DFT results

When the (10-10) surface of RbC8 in P6/mmm (8.6 Å thick film) is calculated with GGA-PBE, the mean NN distance is 1.608 Å, the distance between the top and bottom atomic planes of the slab is 9.214 Å and the minimum nearest-neighbour distance is 1.428 Å.

We ran DFT-LDA on a thin film exposing the (11-20) face of BaSi2 (around 10 angstroms thick, outermost barium swapped out for lanthanum) and found that its mean NN distance is 2.684 Å, its thickness d from the bottommost to the topmost atom is 8.284 Å and its distance from a substituted site to the nearest host atom in the film is 3.312 Å.

When the (11-20) surface of CSi7 in R3m (7.3 Å thick film) is calculated with GGA-PBEsol, the mean NN distance is 2.163 Å, the distance between the top and bottom atomic planes of the slab is 6.507 Å and the minimum nearest-neighbour distance is 1.821 Å.

We ran GGA-PBEsol on the (100) surface of RhGe in Pnma (8.5 Å film) and found that its mean NN distance is 2.446 Å, its distance between the top and bottom atomic planes of the slab is 7.531 Å and its minimum nearest-neighbour distance is 2.415 Å.

When the (0001) surface of beta-Sn3N4 in P6_3/m (5.2 Å thick film) is calculated with GGA-PBEsol, the mean NN distance is 2.007 Å, the distance between the top and bottom atomic planes of the slab is 4.778 Å and the minimum nearest-neighbour distance is 1.935 Å.

When the (100) surface of Rh2O3(II)-type In2O3 (11.9 Å thick film) is calculated with GGA-PBEsol, the mean NN distance is 2.110 Å, the distance between the top and bottom atomic planes of the slab is 10.29 Å and the minimum nearest-neighbour distance is 2.059 Å.

When the (10-10) surface of hexagonal close-packed Pd (7.1 Å thick film) is calculated with GGA-PBEsol (remark: doubtful: the cells may differ in a second way, such as a distortion that only some of them made, so their differences needn't come from the stated change), the mean NN distance is 2.659 Å, the distance between the top and bottom atomic planes of the slab is 4.652 Å and the minimum nearest-neighbour distance is 2.659 Å.

When a two-dimensional (2D) nanosheet of MoSeTe in R3m (4-layer-thick film) is calculated with PBE+D3(BJ), the mean NN distance is 2.598 Å, the thickness d from the bottommost to the topmost atom is 23.33 Å and the average layer spacing d_avg is 6.612 Å.

We ran r²SCAN on the (010) surface of Al2GaAs3 in Imm2 (6.1 Å thick film) and found that its mean NN distance is 2.439 Å, its distance between the top and bottom atomic planes of the slab is 4.469 Å and its minimum nearest-neighbour distance is 2.422 Å.

When a sheet of WMo2S3Se3 in Cm (1 layer) is calculated with PBE+D3(BJ), the mean NN distance is 2.445 Å, the thickness d from the bottommost to the topmost atom is 3.439 Å, the lattice constant a is 3.216 Å and the b lattice parameter is 16.70 Å.

When the (001) surface of cubic SrSi2 (6.5 Å thick film) is calculated with r²SCAN, the mean NN distance is 2.625 Å, the distance between the top and bottom atomic planes of the slab is 5.189 Å and the minimum nearest-neighbour distance is 2.336 Å.

When the (110) surface of HfTiSi2 in P21/m (6.0 Å film) is calculated with GGA-PBE, the mean NN distance is 2.500 Å, the distance between the top and bottom atomic planes of the slab is 4.799 Å and the minimum nearest-neighbour distance is 2.385 Å.

When the (110) surface of Ru2PtCoAl2 in P4mm (6.2 Å thick film) is calculated with GGA-PBE, the mean NN distance is 2.499 Å, the distance between the top and bottom atomic planes of the slab is 4.429 Å and the minimum nearest-neighbour distance is 2.398 Å.

When a thin film exposing the (11-20) face of Ta2CS (thickness t ≈ 8 Å (ordered-cell indices), B substitution at the outermost C sites) is calculated with GGA-PBEsol, the mean NN distance is 2.239 Å, the thickness d from the bottommost to the topmost atom is 6.863 Å and the distance from a substituted site to the nearest host atom in the film is 2.216 Å.

We ran GGA-PBE on the (11-20) surface of TlIn in R-3m (7.0 Å film) and found that its mean NN distance is 3.236 Å, its distance between the top and bottom atomic planes of the slab is 5.623 Å and its minimum nearest-neighbour distance is 3.130 Å.

We ran r²SCAN on the (11-20) surface of ZrTi2 in P-6m2 (9.4 Å film) and found that its mean NN distance is 2.777 Å, its distance between the top and bottom atomic planes of the slab is 7.378 Å and its minimum nearest-neighbour distance is 2.685 Å.

We ran GGA-PBEsol on the (100) surface of In2Al3As5 in I-4m2 (8.3 Å thick film) and found that its mean NN distance is 2.484 Å, its distance between the top and bottom atomic planes of the slab is 7.242 Å and its minimum nearest-neighbour distance is 2.428 Å.

When the (110) surface of RuO2 in I4_1/amd (4.0 Å thick film) is calculated with GGA-PBEsol, the mean NN distance is 1.893 Å, the distance between the top and bottom atomic planes of the slab is 2.655 Å and the minimum nearest-neighbour distance is 1.882 Å.

We ran PBE+D3(BJ) on a two-dimensional (2D) nanosheet of Bi3SbTe6 in Cm (2-layer-thick film) and found that its mean NN distance is 3.061 Å, its thickness d from the bottommost to the topmost atom is 17.68 Å and its average layer spacing d_avg is 10.14 Å.

When the (010) surface of In2AlN3 in Imm2 (20.3 Å thick film) is calculated with GGA-PBEsol, the mean NN distance is 1.975 Å, the distance between the top and bottom atomic planes of the slab is 18.45 Å and the minimum nearest-neighbour distance is 1.876 Å.

We ran GGA-PBEsol on the (010) surface of MgSb2 in P2_1/m (8.1 Å thick film) and found that its mean NN distance is 2.833 Å, its distance between the top and bottom atomic planes of the slab is 7.269 Å and its minimum nearest-neighbour distance is 2.792 Å.

We ran GGA-PBEsol on the (11-20) surface of AuAg3 in R-3m (5.8 Å thick film) and found that its mean NN distance is 2.766 Å, its distance between the top and bottom atomic planes of the slab is 4.160 Å and its minimum nearest-neighbour distance is 2.740 Å.

When the (10-10) surface of HgTe in P3221 (15.1 Å film) is calculated with GGA-PBE, the mean NN distance is 2.743 Å, the distance between the top and bottom atomic planes of the slab is 14.53 Å and the minimum nearest-neighbour distance is 2.699 Å.

When a thin film exposing the (0001) face of Pb (around 15 angstroms thick, outermost lead swapped out for tin) is calculated with GGA-PBEsol, the mean NN distance is 3.341 Å, the thickness d from the bottommost to the topmost atom is 11.20 Å and the distance from a substituted site to the nearest host atom in the film is 3.316 Å.